La2MgIn3 [Fmmm] by DFT (r2SCAN) -> absorption cross section per unit volume of a small sphere in water from 400 to 700 nm 17 μm²/μm³, absorption cross section per unit volume of a small sphere in water from 700 to 1350 nm 4.4 μm²/μm³
rhombohedral Ti2MnPtSb2 [R3m] by DFT (r2SCAN) -> absorption cross section per unit volume of a small sphere in water from 400 to 700 nm 8.8 μm²/μm³, absorption cross section per unit volume of a small sphere in water from 700 to 1350 nm 2.9 μm²/μm³
AgSbTe2 [P4/mmm] by r²SCAN+rVV10 -> absorption cross section per unit volume of a small sphere in water from 400 to 700 nm 29 μm²/μm³, absorption cross section per unit volume of a small sphere in water from 700 to 1350 nm 2.0 μm²/μm³
monoclinic NiAu2Zn2 [C2/m] by DFT (r2SCAN) -> absorption cross section per unit volume of a small sphere in water from 400 to 700 nm 16 μm²/μm³, absorption cross section per unit volume of a small sphere in water from 700 to 1350 nm 5.3 μm²/μm³
AgGaSn3 [C2/m] by DFT (r2SCAN) -> absorption cross section per unit volume of a small sphere in water from 400 to 700 nm 9.5 μm²/μm³, absorption cross section per unit volume of a small sphere in water from 700 to 1350 nm 2.8 μm²/μm³
tetragonal CaIrPdGe2 [I-4m2] by DFT (r2SCAN) -> absorption cross section per unit volume of a small sphere in water from 400 to 700 nm 23 μm²/μm³, absorption cross section per unit volume of a small sphere in water from 700 to 1350 nm 6.5 μm²/μm³
TiBe3 [R-3m] by DFT (r2SCAN) -> absorption cross section per unit volume of a small sphere in water from 400 to 700 nm 15 μm²/μm³, absorption cross section per unit volume of a small sphere in water from 700 to 1350 nm 5.6 μm²/μm³
Y2Ni2Sn [Immm] by DFT (r2SCAN) -> absorption cross section per unit volume of a small sphere in water from 400 to 700 nm 19 μm²/μm³, absorption cross section per unit volume of a small sphere in water from 700 to 1350 nm 5.6 μm²/μm³
orthorhombic LaZnGa4 [Cmcm] by DFT (r2SCAN) -> absorption cross section per unit volume of a small sphere in water from 400 to 700 nm 11 μm²/μm³, absorption cross section per unit volume of a small sphere in water from 700 to 1350 nm 2.8 μm²/μm³
orthorhombic Sc6AgAu5 [Cmmm] by DFT (r2SCAN) -> absorption cross section per unit volume of a small sphere in water from 400 to 700 nm 26 μm²/μm³, absorption cross section per unit volume of a small sphere in water from 700 to 1350 nm 9.2 μm²/μm³
orthorhombic LaYCu4 [Immm] by DFT (r2SCAN) -> absorption cross section per unit volume of a small sphere in water from 400 to 700 nm 27 μm²/μm³, absorption cross section per unit volume of a small sphere in water from 700 to 1350 nm 3.3 μm²/μm³
monoclinic Pd8InSb2 [C2/m] by DFT (r2SCAN) -> absorption cross section per unit volume of a small sphere in water from 400 to 700 nm 20 μm²/μm³, absorption cross section per unit volume of a small sphere in water from 700 to 1350 nm 5.3 μm²/μm³